Computed values

Formula & Space group & System & Method & Remark & Result & measured \\
\hline
Rb2GeSi3O9 & #176 & - & r²SCAN & - & rms displacement along one axis at 298 K (Rb) 0.107 Å; rms displacement along one axis at 298 K (Ge) 0.061 Å; rms displacement along one axis at 298 K (Si) 0.063 Å; rms displacement along one axis at 298 K (O) 0.089 Å & - \\
cubic double perovskite strontium aluminum tantalate & - & - & r²SCAN & - & mean linear thermal expansion (1000 K) 9.4 ppm/K; mean linear thermal expansion (1300 K) 9.5 ppm/K & - \\
Ni2Ge3O8 & #12 & - & r²SCAN+U & without LO-TO splitting & highest zone-center phonon frequency 768 cm⁻¹ & - \\
strontium tetrafluoroborate & #164 & valence-band holes & r²SCAN + spin-orbit coupling & The holes are so heavy that they may hop rather than move in bands, which the calculation assumes & Seebeck coefficient at 300 K (doping 1e+18 per cm³) 808 μV/K; Seebeck coefficient at 300 K (doping 1e+19 per cm³) 610 μV/K; Seebeck coefficient at 300 K (doping 1e+20 per cm³) 412 μV/K; Seebeck coefficient at 300 K (doping 1e+21 per cm³) 224 μV/K & - \\
AsSe2 & #5 & - & r²SCAN + spin-orbit coupling & - & undoped Seebeck coefficient (600 K) 283 μV/K; undoped Seebeck coefficient (900 K) 192 μV/K & - \\
nickel thiocyanate & #12 & - & r²SCAN+rVV10 & - & mean phonon frequency (Ni) 182 cm-1; mean phonon frequency (C) 755 cm-1; mean phonon frequency (N) 601 cm-1; mean phonon frequency (S) 272 cm-1 & - \\
ScAl2CON & #166 & valence-band holes & HSE06 + spin-orbit coupling & - & Seebeck coefficient at 900 K (doping 1e+18 per cm³) 556 μV/K; Seebeck coefficient at 900 K (doping 1e+19 per cm³) 414 μV/K; Seebeck coefficient at 900 K (doping 1e+20 per cm³) 216 μV/K; Seebeck coefficient at 900 K (doping 1e+21 per cm³) 44 μV/K & - \\
Ti5Ru4Zn & #123 & - & r²SCAN & - & plasma energy 2.7 eV; root mean square Fermi speed 0.42 ×10⁶ m/s; coupling weighted logarithmic mean phonon energy 25 meV; coupling weighted root mean square phonon energy 28 meV; lambda times mean square phonon energy 98 meV²; phonon energy below which half of lambda lies 27 meV & - \\
Sr5Sb3F & #140 & electron carriers & r²SCAN + spin-orbit coupling & The undoped crystal's own electrons and holes change the coefficient by 10 μV/K or more up to 10¹⁸ per cm³ at 900 K, and the second set's often at heavier doping and lower temperature too. Those values hang on the gap, and on giving electrons and holes the same relaxation time. r2SCAN usually makes a gap too narrow. HSE06 gives these bands a gap of 0.99 eV & Seebeck coefficient at 300 K (doping 1e+18 per cm³) -498 μV/K; Seebeck coefficient at 300 K (doping 1e+19 per cm³) -303 μV/K; Seebeck coefficient at 300 K (doping 1e+20 per cm³) -129 μV/K; Seebeck coefficient at 300 K (doping 1e+21 per cm³) -36 μV/K & - \\
Cs4Sb2O5 & #8 & - & r²SCAN+rVV10 & without LO-TO splitting & highest zone-center phonon frequency 715 cm⁻¹ & - \\
SrIr2B2 & #70 & - & r²SCAN & - & rms displacement along one axis at 0 K (Sr) 0.040 Å; rms displacement along one axis at 0 K (Ir) 0.027 Å; rms displacement along one axis at 0 K (B) 0.058 Å & - \\
InMoO4 & #15 & - & r²SCAN+U & - & mean on site force constant (In) 205 N/m; mean on site force constant (Mo) 546 N/m; mean on site force constant (O) 219 N/m & - \\
Ca4SnS5 & #79 & electron carriers & r²SCAN + spin-orbit coupling & - & Seebeck coefficient at 600 K (doping 1e+18 per cm³) -617 μV/K; Seebeck coefficient at 600 K (doping 1e+19 per cm³) -420 μV/K; Seebeck coefficient at 600 K (doping 1e+20 per cm³) -233 μV/K; Seebeck coefficient at 600 K (doping 1e+21 per cm³) -110 μV/K & - \\
Sr3Lu4O9 & #146 & - & r²SCAN & signs depend on the cell's orientation & piezoelectric strain coefficient (d11) -1.7 pC/N; piezoelectric strain coefficient (d14) 0.7 pC/N; piezoelectric strain coefficient (d15) 0.3 pC/N; piezoelectric strain coefficient (d22) 0.3 pC/N; piezoelectric strain coefficient (d31) 0.6 pC/N; piezoelectric strain coefficient (d33) -3.5 pC/N & - \\
La3NiPt2In3 & #189 & - & PBEsol + spin-orbit coupling & - & plasma energy 3.0 eV; root mean square Fermi speed 0.29 ×10⁶ m/s; coupling weighted logarithmic mean phonon energy 11 meV; coupling weighted root mean square phonon energy 12 meV; lambda times mean square phonon energy 90 meV²; phonon energy below which half of lambda lies 11 meV & - \\
yttrium orthoaluminate & #167 & - & r²SCAN & - & energy above hull 26 meV/atom; cohesive energy 6.86 eV/atom; density 5.39 g/cm³ & YAlO3 (perovskite, Pnma): density 5.37 g/cm³ (single crystal) \\